{"compound": "TaCo2Al", "space_group": "Fm-3m", "system": "Au substituting for Co, 1 in 16", "method": "OFR2", "density of states within about 0.4 eV of the Fermi level [states/eV per atom]": 0.323, "spin polarisation near the Fermi level [%]": 9.87, "net spin moment of the cell [μB]": 17.3, "largest spin moment on one atom [μB]": 1.189}
{"compound": "CoZnSn (100) surface", "space_group": "Ama2", "system": "10.3 Å thin film", "method": "DFT-PBEsol", "work function [eV]": 4.55}
{"compound": "Hg2SiTe4", "space_group": "I-4", "system": "substitutional Ga on the Si site, 1 in every 5 substituted", "method": "DFT (r2SCAN)", "substitution energy [eV]": -0.19}
{"compound": "ordered SrPd2P0.5As1.5", "space_group": "P-4m2", "system": "neutral As monovacancy (4-fold site), simulation box of 40 atoms", "method": "DFT-PBEsol", "density of states within about 0.4 eV of the Fermi level [states/eV per atom]": 0.512}
{"compound": "AgAlS2", "space_group": "P3m1", "system": "substitutional Te on the Al site, 11.1% Te substitution", "method": "DFT-PBEsol", "lattice constant a [Å]": 3.558, "lattice constant c [Å]": 6.723, "mean distance from the doped site to its 6 nearest neighbours [Å]": 2.679, "change in volume per atom [%]": 3.093}
{"compound": "Au3Ag7 (100) surface", "space_group": "C2/m", "system": "7.9 Å thin film", "method": "v2-sregTM", "density of states within about 0.2 eV of the Fermi level [states/eV per atom]": 0.297}
{"compound": "AgInSe2", "space_group": "Pna21", "system": "(010) surface, 4.3 Å film", "method": "HSEsol", "electron affinity [eV]": 3.73}
{"compound": "IrBi2 (001) surface", "space_group": "C2/m", "system": "5.8 Å thin film", "method": "DFT-PBEsol", "remark": "doubtful: the cells may differ in a second way, such as a distortion that only some of them made, so their differences needn't come from the stated change", "mean distance to the nearest neighbour [Å]": 2.694, "distance between the film's outermost nuclei [Å]": 3.710, "shortest distance between two atoms [Å]": 2.691}
{"compound": "Ba2TiOF6", "space_group": "Cc", "system": "substitutional Br on the F site (site 2 of 6), 1 in every 24 substituted", "method": "MS1", "remark": "doubtful: it includes the strain energy of another functional's geometry", "substitution energy [eV]": 3.50}
{"compound": "KYTe2 (10-10) surface", "space_group": "R-3m", "system": "7.7 Å thin film", "method": "hybrid DFT (HSE06)", "electron affinity [eV]": 3.82}
{"compound": "Mo4N3", "space_group": "Imm2", "system": "substitutional O on the N site (site 2 of 2), 16.7% O substitution", "method": "DFT (r2SCAN)", "lattice constant a [Å]": 2.857, "lattice constant b [Å]": 7.118, "lattice constant c [Å]": 7.532, "mean distance from the doped site to its 6 nearest neighbours [Å]": 2.244, "change in volume per atom [%]": 0.848}
{"compound": "KNaWO2F4", "space_group": "P4/nmm", "system": "N substituting for O (site 1 of 2), 25% N", "method": "WC", "remark": "doubtful", "calculated widest gap near the Fermi level [eV]": 1.583}
{"compound": "ordered Cd0.75Zn0.25Se0.5Te0.5", "space_group": "Amm2", "system": "neutral Te-on-Zn antisite defect, simulation box of 32 atoms", "method": "hybrid DFT (HSE06)", "calculated widest gap near the Fermi level [eV]": 0.761, "calculated gap between filled and empty levels [eV]": 0.761, "net spin moment of the cell [μB]": 2, "largest spin moment on one atom [μB]": 0.679}
{"compound": "ordered Mg7In0.5Ga0.5", "space_group": "P4/mmm", "system": "neutral N interstitial, 64-atom host supercell, chemical potentials taken from the elemental phases", "method": "DFT (LDA)", "remark": "doubtful: it includes the strain energy of another functional's geometry", "formation energy [eV]": -1.38}
{"compound": "CuAl2O4", "space_group": "I4_1/amd", "system": "substitutional P on the Al site, 1 in every 8 substituted", "method": "HSEsol", "net spin moment of the cell [μB]": 2, "largest spin moment on one atom [μB]": 0.470}
{"compound": "Rb2NaIrBr6", "space_group": "P-3m1", "method": "PET-OMAD-S+D3(BJ) (machine-learned potential)", "volume [Å³ per atom]": 29.4}